Computed values

## zinc tin antimonide ZnSnSb2 (space group P2/m, No. 10)
r2SCAN+rVV10 results
volume: 32.0 Å^3/atom